DFT results

ZrSn3S7Se (Pm) / r²SCAN+D3(BJ) / conduction-band effective mass 0.55 m₀
Ba4SnTe3S12 (Pm) / r2SCAN meta-GGA / conduction-band effective mass 0.81 m₀
CrTe2I (C2/m), two-dimensional (2D) nanosheet, 2 ML / HISS / conduction-band effective mass 0.40 m₀
WMoTe4 (Cmm2), sheet, 1 layer / HSE06 hybrid DFT / conduction-band effective mass 0.37 m₀
cesium rubidium gadolinium selenide CsRb3Gd4Se8 (R-3m) / r2SCAN meta-GGA / conduction-band effective mass 0.52 m₀
Fr2RbNbTe4 (I-42m) / DFT (PBEsol) / conduction-band effective mass 0.76 m₀
cesium gold bromide Cs5AuBr4 (I4/mmm) / DFT (PBEsol) / conduction-band effective mass 0.48 m₀
Sr4SeSI4 (C2/m) / TASK (remark: doubtful) / conduction-band effective mass 0.63 m₀
Mg2AgInSe4 (I-42m) / N12 / conduction-band effective mass 0.14 m₀
barium tin oxide BaSn2O3 (Imma) / WC / conduction-band effective mass 0.24 m₀
SrPb2O2Cl2 (C2/m) / r²SCAN+rVV10 / conduction-band effective mass 0.57 m₀
sodium tantalum nitride NaTaN2 (I-42d) / r²SCAN+D3(BJ)-ATM / conduction-band effective mass 0.71 m₀
francium sodium hydride FrNaH2 (P4/nmm) / DFT (PBEsol) / conduction-band effective mass 0.41 m₀
Se2PtS6 (C2/m) / r²SCAN+D3(BJ) / conduction-band effective mass 0.48 m₀
MgCu2SiSe3Te (Cm) / r2SCAN meta-GGA / conduction-band effective mass 0.16 m₀
barium bismuth niobium oxide Ba2BiNbO6 (C2/m) / DFT-LDA (remark: doubtful) / conduction-band effective mass 0.48 m₀
zinc cadmium sulfide Zn3CdS4 (Pm) / DFT (PBEsol) / conduction-band effective mass 0.16 m₀
K4InBrCl4 (Cm) / vdW-DF2 (remark: doubtful) / conduction-band effective mass 0.68 m₀
beryllium zinc telluride BeZnTe2 (Pna2_1) / rSCAN (remark: doubtful) / conduction-band effective mass 0.30 m₀
Al2InGaP3Sb (Amm2) / r²SCAN+rVV10+SOC (remark: doubtful) / conduction-band effective mass 0.22 m₀
Ca2CdPAs (Cmc21) / DFT (PBEsol) (remark: doubtful) / conduction-band effective mass 0.16 m₀
4H-AgI, two-dimensional (2D) nanosheet, 2 ML / r²SCAN+D3(BJ) / conduction-band effective mass 0.35 m₀
potassium rubidium bromide KRb5Br6 (Cm) / r²SCAN+D4 / conduction-band effective mass 0.39 m₀
cesium rubidium lithium antimonide CsRb3Li2Sb2 (Pm) / vdW-DF-C09 / conduction-band effective mass 0.15 m₀
cadmium telluride CdTe / BLYP / conduction-band effective mass 0.04 m₀ [lab value: electron mass 0.096 m_e (zincblende, 298 K)]
BiInF6 (R-3) / r2SCAN meta-GGA (remark: doubtful) / conduction-band effective mass 0.66 m₀
Ca4N2BrI (R-3m) / DFT (PBEsol) / conduction-band effective mass 0.54 m₀
Sr2SiGeH12 (R-3m) / TASK / conduction-band effective mass 0.35 m₀
Cs2Rb4Au6SbAs3 (Pm) / N12 (remark: doubtful) / conduction-band effective mass 0.31 m₀